First-principles data

compound & method & result \\
\hline
tantalum atom replacing molybdenum in a free-standing 2H-MoTe₂ monolayer & HSE & most stable charge with Fermi level in mid gap -1 e; highest stable charge 0.00 e; lowest stable charge -1 e \\
an adatom of K on free-standing monolayer 1T-SnS2 & dielectric-dependent range-separated hybrid r²SCAN & most stable charge with Fermi level in mid gap 1 e; highest stable charge 1 e; lowest stable charge -1 e \\
Cl-for-S substitution in a freestanding monolayer of GaS & rev-vdW-DF2 & most stable charge with Fermi level in mid gap 1 e \\
indium atom replacing molybdenum in a free-standing 2H-MoSe₂ monolayer & rev-vdW-DF2 & most stable charge with Fermi level in mid gap 0.00 e \\
copper atom replacing selenium in a free-standing 2H-WSe₂ monolayer & HSE & most stable charge with Fermi level in mid gap 0.00 e; highest stable charge 1 e; lowest stable charge -1 e \\
Se-site Te in free-standing 1T-SnSe₂ single layer & HSE & most stable charge with Fermi level in mid gap 0.00 e; highest stable charge 2 e; lowest stable charge 0.00 e \\
an adatom of Ni on free-standing monolayer PdSe2 (pentagonal) & rev-vdW-DF2 & most stable charge with Fermi level in mid gap 0.00 e \\
Sb on S's site in free-standing monolayer 2H-MoS2 & dielectric-dependent range-separated hybrid r²SCAN & most stable charge with Fermi level in mid gap -1 e; highest stable charge 1 e; lowest stable charge -1 e \\
substrate-free 1L 2H-WS₂ with one Hf adatom & r²SCAN+rVV10 & most stable charge with Fermi level in mid gap 1 e \\
adsorbed K atom (K_ad) on free-standing monolayer 1T-ZrS₂ & rev-vdW-DF2 & most stable charge with Fermi level in mid gap 1 e \\
Au on Pt's site in free-standing monolayer 1T-PtSe2 & rev-vdW-DF2 & most stable charge with Fermi level in mid gap 0.00 e \\
Se adsorbed on free-standing single-layer h-BN & dielectric-dependent range-separated hybrid r²SCAN & most stable charge with Fermi level in mid gap 0.00 e; highest stable charge 1 e; lowest stable charge -1 e \\